DFT results

SbFeO3 (Pm) was studied in LAK (remark: not the ground state; doubtful: it includes the strain energy of another functional's geometry), where its formation energy per atom equals -1.6 eV atom⁻¹.

Within r2SCAN meta-GGA, RbAuS (P-6m2) is found to have a formation energy per atom of -0.7 eV atom⁻¹.

In6Te3Se2S (P1) was studied in SevenNet-l3i5+D3(BJ) (machine-learned potential), where its formation energy per atom equals -0.4 eV atom⁻¹.

Within DFT-LDA, Tl2SbBi (I-42d) is found to have a formation energy per atom of 0.2 eV atom⁻¹.